Calculated properties

| Crystal | Symmetry | System | Method | Remark | Result |
|---|---|---|---|---|---|
| α-Al2O3 | R-3c | Ga on Al's site next to La on Al's site, charge 0, atom: O with 3 Al at 1.83 to 1.94 Å and 1 La at 2.49 Å, 2.5 Å from the defect | r2SCAN | - | net Bader charge on O in the ground state -1.63 e; shift in the QTAIM atomic charge of O from its value in the defect-free crystal 0.05 e |
| bilayer heterojunction with a GaS top layer and a polar CuGaP$_2$Se$_6$ bottom layer | - | √3×√3 matched to 1×1, rotated by 30°, polar layer strained for commensurability, going from polar dipole away from GaS to polar dipole toward it | HSE06-D3(BJ) on r2SCAN+rVV10 geometries | not checked against measurements | Δ[φ(vacuum above) − φ(vacuum below)] 0.675 V |
| Sc(Me-amd)Cp2 adsorbed on Al/Sc-terminated Al3Sc(111) precovered with 15.3 Al per nm² | - | 2.03 nm² cell, Me-amd: N,N'-dimethylacetamidinate | optB88-vdW//rev-vdW-DF2 | the same calculation in rev-vdW-DF2 missed its lab check on clean surfaces; the surface itself rearranges; the layer rearranges into a higher form than its reference, and a lower one may exist; the clean surface was searched harder than the layer | shift in adsorption energy vs. the clean surface (positive if weaker) 0.10 eV |
| H interstitial near the amorphous SiO$_2$/monolayer MoS$_2$ interface | - | 0.4 Å deep on the ML MoS$_2$ side of interface 2, +1 charge state bonded to 1 O, -1 charge state bonded to 1 S | HSE06+D3(BJ) | one site in one model; a metastable level; this method missed its lab check | thermodynamic charge transition level ε(0/-1) relative to the valence band maximum of monolayer MoS$_2$ 1.86 eV; (0/-1) transition level below the conduction band minimum of monolayer MoS$_2$ 0.26 eV; defect level (0/-1) above E$_V$ of a-SiO$_2$ 4.63 eV; CTL (0/-1) depth below the a-SiO$_2$ CBM 2.84 eV |
| Ni$_2$Si | No. 62 | interstitial iron (Fe$_\text{i}$) diffusion, short axis b, intermediate axis a, long axis c | RPBE on r2SCAN geometries | not checked against measurements | energy barrier for migration parallel to [010] 0.64 eV; barrier to migration parallel to the (001) plane 0.68 eV; E$_m$ (3D) 0.72 eV; solution energy at the highest saddle point, relative to bulk Fe 3.78 eV; relative energy of the true interstitial configuration, referenced to the most stable configuration with the atom on a host site 0.29 eV; direct interstitial hopping barrier (no intermediate substitutional configuration) 1.07 eV |
| amorphous In-Ga-Zn oxide (In:Ga:Zn = 1:4:1) | - | Ga atom (bonded to 5 O at 1.86 to 2.03 Å), defect-free, quenched sample 3 | r2SCAN | such values missed their lab check; a learned potential made the glass; the sign means little, as η is near 1 | C_Q(⁷¹Ga) -8.9 MHz; EFG asymmetry parameter η 0.92 |
| ordered Hf$_{0.5}$Zr$_{0.5}$O$_2$ | No. 7 | substitutional silver on the hafnium site (AgHf), μ$_{tot}$(q = -2) = 1 μB, μ$_{tot}$(q = -3) = 0 μB | HSE06 | - | (2-/3-) triple acceptor level above the valence band 2.77 eV; (2-/3-) triple acceptor level below the conduction band 2.85 eV |
| the reaction SiH3Cl* → SiH3* + Cl* on Si-terminated tetragonal MoSi2(112) precovered with 16.9 F per nm² | - | 1.24 nm² cell | harmonic transition-state theory on rev-vdW-DF2 | this method missed its lab check on clean surfaces' barriers; the surface itself rearranges; the layer rearranges into a higher form than its reference, and a lower one may exist; the layer has a lower arrangement that the search missed; may include a further rebuilding of the surface | log10(k$_{rev}$/s⁻¹) at 300 °C, per site at unit coverages -0.4 |
| H$_2$O$_2$ on Ir(111) with 7.8 preadsorbed Cl atoms per nm² | - | 1.03 nm² of surface per periodic cell | rev-vdW-DF2 | the layer rearranges into a higher form than its reference, and a lower one may exist; the search may have missed a lower arrangement of the layer | net charge of the adsorbed species by Bader analysis 0.05 e; work function shift upon adsorption -0.18 eV; highest harmonic wavenumber of the adsorbate 3164 1/cm |
| 6-layer stack of MoS$_2$ in AbA BcB AbA BcB CaC BcB stacking | - | atomic planes listed from the bottom, A/B/C for anions and a/b/c for cations | r2SCAN+rVV10 | - | interplanar spacing across the van der Waals gap between layers 1 and 2 from the bottom 3.103 angstrom; interplanar spacing across the van der Waals gap between layers 2 and 3 from the bottom 3.094 angstrom; interplanar spacing across the van der Waals gap between layers 3 and 4 from the bottom 3.093 angstrom; interplanar spacing across the van der Waals gap between layers 4 and 5 from the bottom 3.094 angstrom; interplanar spacing across the van der Waals gap between layers 5 and 6 from the bottom 3.104 angstrom |
| diamond cubic Si | No. 227 | substitutional tellurium paired with substitutional sulfur (TeSi–SSi), charge +1, spin 1/2, about Cs symmetry, nucleus: Si with 4 Si at 2.35 to 2.37 Å, 3.75 Å from the atom with the most spin, mean of 2 alike | HSE06 | probably depends on the cell's size; sensitive to the k-mesh; the isotropic part lacks core polarization | ²⁹Si a$_{iso}$ -17.7 MHz; axial spin-dipolar term b of the ²⁹Si A-tensor (A∥ = a$_{iso}$ + 2b) -0.82 MHz |
| hexagonal La2O3 | P-3m1 | C on La's site, net spin 1 μB at charge -2 and 2 μB at charge -3, in a metastable form at charge -2 | r2SCAN + one-dimensional multiphonon theory with HSE06 coupling | one charge is never the lowest (negative U); the same atoms are lower as another defect; the carrier changes its orbital on the way; the host also self-traps holes; from an extrapolated curve; other routes probably dominate; such values missed their lab check badly, and real capture can be far faster | direct multiphonon hole capture cross-section at 300 K, charge state -3 6.9e-21 cm² |